DFT results

We ran transition-state theory on rev-vdW-DF2//r2SCAN+rVV10 (no better than guessing on published processes) on the initial uptake of WCl5 after the inhibitor (dimethylamino)trimethylsilane (100 Pa; a full layer wherever it stays) on bare (100) face of TiN vs. amorphous SiO<sub>2</sub> with 4.1 OH per nm² (precursor pressure of 10 Pa) (remark: this method missed its lab check on sticking probabilities; first steps on ideal surfaces, not a film's selectivity; one patch of a glass that a learned potential made; the slab has a lower form; this approach missed its lab check on selectivity) and found that its log10 of the uptake rate on TiN(100) over that on SiO2 (250 °C) is 19.2.